DFT results

Ga₄Mn₃ (space group Immm, No. 71) by DFT (PBEsol) → magnetic moment 1.1 μB per atom
ZnCdSSe (space group P6₃mc, No. 186) by MACE-MPA-0 (machine-learned potential) → volume 25 Å³ per atom
MoP2 (space group C2/m) by MACE-MPA-0 (machine-learned potential) → elastic Debye temperature 523.1 K
BaMoS4 (space group I41/a) by hybrid DFT (HSE06) → volume 29 Å³ per atom